* Lu2Te4O11 in C2/c: r²SCAN shear modulus of elasticity 43.7 GPa, E-modulus 107 GPa, negative ratio of transverse to axial strain 0.23, volumetric mass density 7.16 g/cm^3, bulk modulus (K) 59.2 GPa, elastic anisotropy (universal index) 1.3
* LiUO2(AsO4)·4H2O in P4/n: r2SCAN+rVV10 shear modulus of elasticity 13.6 GPa, E-modulus 35.7 GPa, negative ratio of transverse to axial strain 0.32, volumetric mass density 3.66 g/cm^3, bulk modulus (K) 30.9 GPa, elastic anisotropy (universal index) 3.0
* YCa4Te5 in I4/mmm: r2SCAN+rVV10 shear modulus of elasticity 29.4 GPa, E-modulus 72.8 GPa, negative ratio of transverse to axial strain 0.24, volumetric mass density 4.74 g/cm^3, bulk modulus (K) 46.6 GPa, elastic anisotropy (universal index) 1.0
* B8 MgTe: r2SCAN+rVV10 shear modulus of elasticity 25.4 GPa, E-modulus 65.6 GPa, negative ratio of transverse to axial strain 0.29, volumetric mass density 4.85 g/cm^3, bulk modulus (K) 51.8 GPa, elastic anisotropy (universal index) 0.20 [experiment: MgTe (hexagonal, P63mc): density 3.86 g/cm³]
* CrBa3N3 in P63/m: r²SCAN shear modulus of elasticity 20.9 GPa, E-modulus 52.2 GPa, negative ratio of transverse to axial strain 0.25, volumetric mass density 5.12 g/cm^3, bulk modulus (K) 28.4 GPa, elastic anisotropy (universal index) 0.87
* C12H10Br2N2Zn in P-1: r2SCAN+rVV10 shear modulus of elasticity 4.5 GPa, E-modulus 12.1 GPa, negative ratio of transverse to axial strain 0.35, volumetric mass density 2.15 g/cm^3, bulk modulus (K) 12.8 GPa, elastic anisotropy (universal index) 2.0
* Ca3RhIn in Fmmm: r²SCAN shear modulus of elasticity 11.6 GPa, E-modulus 31.6 GPa, negative ratio of transverse to axial strain 0.37, volumetric mass density 4.16 g/cm^3, bulk modulus (K) 39.6 GPa, elastic anisotropy (universal index) 5.0
* C16H15AgN4O3S in P-1: r2SCAN+rVV10 shear modulus of elasticity 4.4 GPa, E-modulus 11.8 GPa, negative ratio of transverse to axial strain 0.33, volumetric mass density 1.78 g/cm^3, bulk modulus (K) 10.7 GPa, elastic anisotropy (universal index) 4.6
* Cs3OCl in Pnma: r2SCAN+rVV10 shear modulus of elasticity 7.8 GPa, E-modulus 20.6 GPa, negative ratio of transverse to axial strain 0.32, volumetric mass density 4.50 g/cm^3, bulk modulus (K) 19.2 GPa, elastic anisotropy (universal index) 0.57
* Pt3NiCa2Si4 in P-4m2: r²SCAN shear modulus of elasticity 44.9 GPa, E-modulus 121 GPa, negative ratio of transverse to axial strain 0.35, volumetric mass density 8.23 g/cm^3, bulk modulus (K) 133 GPa, elastic anisotropy (universal index) 0.74
* Ga3NiYGe in I4mm: r²SCAN shear modulus of elasticity 44.5 GPa, E-modulus 115 GPa, negative ratio of transverse to axial strain 0.29, volumetric mass density 6.86 g/cm^3, bulk modulus (K) 92.9 GPa, elastic anisotropy (universal index) 0.14
* WNiPt3 in C2/c: r²SCAN shear modulus of elasticity 112 GPa, E-modulus 297 GPa, negative ratio of transverse to axial strain 0.33, volumetric mass density 19.1 g/cm^3, bulk modulus (K) 283 GPa, elastic anisotropy (universal index) 0.81